r²SCAN run on hexagonal Ba₂CuS₃ (P6̄) finished: volume = 34.7 A^3/atom
GGA-PBE run on monoclinic GePSe₃ (C2/m) finished: directional harmonic mean hole mass ⟨1/m_h*⟩⁻¹ = 0.426 m0
GGA-PBEsol run on WTeCrMoO12 (P4) finished: volume = 12.6 A^3/atom
r²SCAN run on rhombohedral AuAl (R3̄m) finished: volume = 16.8 A^3/atom
GGA-PBEsol run on TiWN2 (Pmm2) finished: VRH shear modulus G = 260.6 GPa, Young's modulus (Voigt–Reuss–Hill average) = 627.1 GPa, Poisson's ratio (Hill) = 0.203, polycrystalline P-wave velocity = 7.935 km s⁻¹, speed of sound (shear waves, polycrystal) = 4.843 km s⁻¹, Debye temperature from elastic wave velocities = 746.5 K
GGA-PBEsol run on cubic GdIr₃ (Pm3̄m) finished: net spin moment = 1.69 μB/atom
GGA-PBEsol run on trigonal MgCdZn₂O₄ (P3m1) finished: a = 3.316 angstrom, c-axis lattice parameter = 10.82 angstrom, mass density = 5.343 g cm⁻³, ⟨d_NN⟩ = 1.991 angstrom, shortest Cd–neighbor distance in the first coordination shell = 2.145 angstrom, longest Cd bond length in the first coordination shell = 2.215 angstrom
GGA-PBE run on WVS₄, freestanding sheet finished: work function Φ = 5.85 eV
HSE06@PBE run on monoclinic Al₆Se₅S (Cm) finished: theoretical VBM–CBM gap = 1.93 eV
PET-OMat-S (machine-learned potential) run on monoclinic NaScBi₂Sb₂ (Pm) finished: volume = 28.9 A^3/atom
GGA-PBEsol run on tetragonal PtNiGa₂ (P4/mmm) finished: density of states within about 0.2 eV of the Fermi energy = 0.456 states/eV per atom, ⟨v_F⟩ = 6.430 10⁵ m/s, stiffness matrix element C11 = 178.0 GPa, stiffness matrix element C12 = 183.1 GPa, stiffness matrix element C13 = 181.1 GPa, stiffness matrix element C33 = 203.7 GPa
SevenNet-0 (machine-learned potential) run on orthorhombic PbGeO₄ (Cmmm) finished: lowest q = 0 optical phonon frequency ν_opt (minus sign if imaginary) = 107.8 cm^-1